First-principles data

Calculations on CdMgO2 (R-3m) with AFQMC on cohesion (against r2SCAN) yield a ΔE_coh (AFQMC − DFT) of -0.04 eV/atom. Calculations on AsLiO4Rb2 (Cmc21) with AFQMC on cohesion (against r2SCAN) yield a ΔE_coh (AFQMC − DFT) of 0.04 eV/atom. Calculations on CaF4Zn (Cmc21) with AFQMC on cohesion (against r2SCAN) yield a ΔE_coh (AFQMC − DFT) of -0.09 eV/atom. Calculations on Ca3MgO4 (Cmmm) with AFQMC on cohesion (against r2SCAN) yield a ΔE_coh (AFQMC − DFT) of -0.13 eV/atom. Calculations on CuIn2PS2 (I-4m2) with AFQMC on cohesion (against r2SCAN) yield a ΔE_coh (AFQMC − DFT) of 0.07 eV/atom. Calculations on MgO6Sr2Te (C2/m) with AFQMC on cohesion (against r2SCAN) yield a ΔE_coh (AFQMC − DFT) of -0.04 eV/atom. Calculations on Al2PSb (I-42d) with AFQMC on cohesion (against r2SCAN) yield a ΔE_coh (AFQMC − DFT) of 0.12 eV/atom. Calculations on hexagonal Li3P (P63/mmc) with AFQMC on cohesion (against r2SCAN) yield a ΔE_coh (AFQMC − DFT) of 0.09 eV/atom. Calculations on ZrNF (P21/c) with AFQMC on cohesion (against r2SCAN) yield a ΔE_coh (AFQMC − DFT) of 0.16 eV/atom. With AFQMC on cohesion (against r2SCAN), we obtain for Al3CuP2Se2 (P-4m2) a ΔE_coh (AFQMC − DFT) of 0.05 eV/atom. With AFQMC on cohesion (against r2SCAN), we obtain for hexagonal zinc metatitanate a ΔE_coh (AFQMC − DFT) of -0.10 eV/atom. Calculations on AsCa4Cl5 (C2/m) with AFQMC on cohesion (against r2SCAN) yield a ΔE_coh (AFQMC − DFT) of -0.10 eV/atom. Calculations on K2LiSb (Cmcm) with AFQMC on cohesion (against r2SCAN+rVV10) yield a ΔE_coh (AFQMC − DFT) of -0.04 eV/atom. With AFQMC on cohesion (against r2SCAN), we obtain for BaMg2Sb2 (P-3m1) a ΔE_coh (AFQMC − DFT) of 0.03 eV/atom. Calculations on alpha-quartz beryllium fluoride with AFQMC on cohesion (against r2SCAN) yield a ΔE_coh (AFQMC − DFT) of -0.10 eV/atom. Calculations on AsFSrZn (P4/nmm) with AFQMC on cohesion (against r2SCAN) yield a ΔE_coh (AFQMC − DFT) of -0.13 eV/atom. Calculations on Ag2Cl3Cs (Immm) with AFQMC on cohesion (against r2SCAN+rVV10) yield a ΔE_coh (AFQMC − DFT) of -0.09 eV/atom. With AFQMC on cohesion (against r2SCAN), we obtain for LiBeN (P21/c) a ΔE_coh (AFQMC − DFT) of -0.06 eV/atom. With AFQMC on cohesion (against r2SCAN), we obtain for Mg2GaSbO6 (R3) a ΔE_coh (AFQMC − DFT) of -0.03 eV/atom. Calculations on GeHRb (P21/m) with AFQMC on cohesion (against r2SCAN) yield a ΔE_coh (AFQMC − DFT) of 0.03 eV/atom. Calculations on LiNa3S4 (P-6m2) with AFQMC on cohesion (against r2SCAN+rVV10) yield a ΔE_coh (AFQMC − DFT) of -0.04 eV/atom. With AFQMC on cohesion (against r2SCAN), we obtain for NaLiZnS2 (P3m1) a ΔE_coh (AFQMC − DFT) of 0.06 eV/atom. Calculations on NbO5Sb (C2/c) with AFQMC on cohesion (against r2SCAN) yield a ΔE_coh (AFQMC − DFT) of 0.00 eV/atom. With AFQMC on cohesion (against r2SCAN), we obtain for alpha-lithium aluminate (R-3m) a ΔE_coh (AFQMC − DFT) of 0.02 eV/atom. With AFQMC on cohesion (against r2SCAN), we obtain for orthorhombic CaCl2 (Pnnm) a ΔE_coh (AFQMC − DFT) of -0.02 eV/atom. Calculations on calcium nitride bromide (R-3m) with AFQMC on cohesion (against r2SCAN+rVV10) yield a ΔE_coh (AFQMC − DFT) of -0.31 eV/atom. With AFQMC on cohesion (against r2SCAN), we obtain for AlGeS (Cmcm) a ΔE_coh (AFQMC − DFT) of 0.07 eV/atom. Calculations on HgSTeZn (R3m) with AFQMC on cohesion (against r2SCAN+rVV10) yield a ΔE_coh (AFQMC − DFT) of -0.15 eV/atom. Calculations on silver metaborate (Cc) with AFQMC on cohesion (against r2SCAN) yield a ΔE_coh (AFQMC − DFT) of -0.10 eV/atom. With AFQMC on cohesion (against r2SCAN), we obtain for silicon dicarbodiimide (Pn-3m) a ΔE_coh (AFQMC − DFT) of -0.09 eV/atom. Calculations on rubidium telluride (P63/mmc) with AFQMC on cohesion (against r2SCAN) yield a ΔE_coh (AFQMC − DFT) of 0.02 eV/atom. Calculations on BaPbO2 (C2/c) with AFQMC on cohesion (against r2SCAN) yield a ΔE_coh (AFQMC − DFT) of 0.05 eV/atom.